Calculated properties

- reaction chain-C6* → CCCC* + C2* on Si-terminated C54-TiSi2(111), chain-C6: a chain of bare carbon atoms: rev-vdW-DF2 (remark: this method missed its lab check; the surface itself rearranges) Ea from the adsorbed reactant 0.99 eV
- bond scission in CNH2* to give NH2* and C* on a β-Mo2N(001) slab terminated by Mo and N atoms: optB88-vdW//rev-vdW-DF2 (remark: the same calculation in rev-vdW-DF2 missed its lab check) Ea from the adsorbed reactant 0.57 eV